Calculated properties

wurtzite AlN [P6₃mc, #186], Hf atom occupying an Al lattice site, charge -1, spin 1, about Cs symmetry, nucleus: Al with 4 N at 1.90 to 1.94 Å, 2.9 Å from the atom with the most spin, mean of 2 alike | r²SCAN on HSE06 geometries (remark: the ground state is unsure; the isotropic part lacks core polarization) | isotropic component of the aluminum-27 hyperfine interaction: 9.68 MHz | b(²⁷Al) = (A_∥ − A_iso)/2: 4.91 MHz